DFT results

## Ag6InGa (space group R-3)
r2SCAN results
Ag-4d N(E_F) per eV per Ag atom: 0.039
In-5s N(E_F) per eV per In atom: 0.095
In-5p N(E_F) per eV per In atom: 0.45
Ga-4s N(E_F) per eV per Ga atom: 0.065
Ga-4p N(E_F) per eV per Ga atom: 0.50

## Fe3CoP4 (space group Pm)
r2SCAN results
Fe-3d N(E_F) per eV per Fe atom: 0.29
Co-3d N(E_F) per eV per Co atom: 0.29
P-3p N(E_F) per eV per P atom: 0.064

## La₄PdTe₃ (space group Cmmm, No. 65)
r2SCAN+rVV10 results
La-5d N(E_F) per eV per La atom: 0.95
La-4f N(E_F) per eV per La atom: 0.11
Pd-4d N(E_F) per eV per Pd atom: 0.081
Te-5s N(E_F) per eV per Te atom: 0.005
Te-5p N(E_F) per eV per Te atom: 0.074

## Pd8Pt2Zn (space group C2/m)
r2SCAN results
Pd-4d N(E_F) per eV per Pd atom: 1.32
Pt-5d N(E_F) per eV per Pt atom: 1.64
Zn-3d N(E_F) per eV per Zn atom: 0.009

## LaScGe (space group P4/nmm, No. 129)
r2SCAN results
La-5d N(E_F) per eV per La atom: 0.59
La-4f N(E_F) per eV per La atom: 0.076
Sc-3d N(E_F) per eV per Sc atom: 0.88
Ge-4s N(E_F) per eV per Ge atom: 0.012
Ge-4p N(E_F) per eV per Ge atom: 0.098

## YSe₂S (space group Cmcm, No. 63)
r2SCAN+rVV10 results
Y-4d N(E_F) per eV per Y atom: 0.015
Se-4p N(E_F) per eV per Se atom: 0.24
S-3p N(E_F) per eV per S atom: 0.019

## Ca₂Pt₃CuSi₄ (space group P-4m2, No. 115)
r2SCAN results
Ca-3d N(E_F) per eV per Ca atom: 0.36
Pt-5d N(E_F) per eV per Pt atom: 0.25
Cu-3d N(E_F) per eV per Cu atom: 0.15
Si-3p N(E_F) per eV per Si atom: 0.43

## CaScHfIr₂ (space group I-4m2, No. 119)
r2SCAN results
Ca-3d N(E_F) per eV per Ca atom: 0.21
Sc-3d N(E_F) per eV per Sc atom: 0.40
Hf-5d N(E_F) per eV per Hf atom: 0.57
Ir-5d N(E_F) per eV per Ir atom: 0.20

## La₈YIn₂ (space group Immm, No. 71)
r2SCAN results
La-5d N(E_F) per eV per La atom: 1.05
La-4f N(E_F) per eV per La atom: 0.11
Y-4d N(E_F) per eV per Y atom: 1.02
In-5s N(E_F) per eV per In atom: 0.061
In-5p N(E_F) per eV per In atom: 0.38

## Ca₂AgGa₃Al₄ (space group P-4m2, No. 115)
r2SCAN results
Ca-3d N(E_F) per eV per Ca atom: 0.23
Ag-4d N(E_F) per eV per Ag atom: 0.052
Ga-4s N(E_F) per eV per Ga atom: 0.014
Ga-4p N(E_F) per eV per Ga atom: 0.18
Al-3p N(E_F) per eV per Al atom: 0.17

## CaMg3In7 (space group Cmcm)
r2SCAN results
Ca-3d N(E_F) per eV per Ca atom: 0.35
In-5s N(E_F) per eV per In atom: 0.089
In-5p N(E_F) per eV per In atom: 0.35

## TiFe₄Si₂ (space group P4₂/mnm, No. 136)
r2SCAN results
Ti-3d N(E_F) per eV per Ti atom: 0.65
Fe-3d N(E_F) per eV per Fe atom: 0.73
Si-3p N(E_F) per eV per Si atom: 0.18

## Y₄BiTeSe₂ (space group P2/m, No. 10)
r2SCAN+rVV10 results
Y-4d N(E_F) per eV per Y atom: 0.64
Bi-6s N(E_F) per eV per Bi atom: 0.005
Bi-6p N(E_F) per eV per Bi atom: 0.13
Te-5s N(E_F) per eV per Te atom: 0.006
Te-5p N(E_F) per eV per Te atom: 0.069
Se-4p N(E_F) per eV per Se atom: 0.047

## LaNi₂PtB (space group Imma, No. 74)
r2SCAN results
La-5d N(E_F) per eV per La atom: 0.52
La-4f N(E_F) per eV per La atom: 0.058
Ni-3d N(E_F) per eV per Ni atom: 0.42
Pt-5d N(E_F) per eV per Pt atom: 0.33
B-2p N(E_F) per eV per B atom: 0.43

## La₆Sn₂Si (space group Amm2, No. 38)
r2SCAN results
La-5d N(E_F) per eV per La atom: 0.79
La-4f N(E_F) per eV per La atom: 0.082
Sn-5s N(E_F) per eV per Sn atom: 0.007
Sn-5p N(E_F) per eV per Sn atom: 0.21
Si-3p N(E_F) per eV per Si atom: 0.21

## ordered MoAs₀.₅P₀.₅ (space group Imm2, No. 44)
r2SCAN results
Mo-4d N(E_F) per eV per Mo atom: 1.14
As-4s N(E_F) per eV per As atom: 0.013
As-4p N(E_F) per eV per As atom: 0.10
P-3p N(E_F) per eV per P atom: 0.085